First-principles data

r²SCAN molecular dynamics run on copper (111) (clean starting surface, added oxygen coverage 9.1 nm⁻²), recoil ejection of CuO from the surface, CuO kicked as a unit along the outward surface normal, shared ligands included, bound by 6 Cu-Cu, 1 Cu-O and 2 O-Cu bonds, Cu 0.75 Å below the topmost atom, 0.66 nm² supercell, T = 0 K, one 11.09 eV recoil trajectory (remark: may be off, as the trajectory didn't conserve energy well) finished: CuO center-of-mass kinetic energy along the surface normal at 106.34 fs = 1.77 eV, CuO center-of-mass kinetic energy along the surface normal at 128.87 fs = 1.61 eV